Simulation summary

* chromium disilicide [Fddd], +1% isotropic strain within the (001) plane: rev-vdW-DF2 E(ε) − E(0) 2.125 meV per atom, mean biaxial stress (tension positive) 2.828 GPa
* ScInAl2N4 [R-3m], -1.2% biaxial strain in the (0001) plane: DFT-LDA E(ε) − E(0) 5.321 meV per atom, mean biaxial stress (tension positive) -7.088 GPa
* indium gallium sulfide (InGaS3) [Cmc21], [100] axis strained uniaxially by -3%: rVV10 E(ε) − E(0) 6.054 meV per atom, uniaxial stress (tension positive) -2.857 GPa
* indium gallium telluride (InGaTe3) [Cmc21], [100] axis strained uniaxially by +4.5%: DFT-LDA E(ε) − E(0) 9.455 meV per atom, uniaxial stress (tension positive) 2.039 GPa